formula, space group, theory, Ba 5d partial density of states at the Fermi level per eV per Ba atom, Ag 4d partial density of states at the Fermi level per eV per Ag atom, Tl 6s partial density of states at the Fermi level per eV per Tl atom, Tl 6p partial density of states at the Fermi level per eV per Tl atom
orthorhombic Ba3AgTl2, No. 65, r2SCAN, 0.50, 0.016, 0.035, 0.47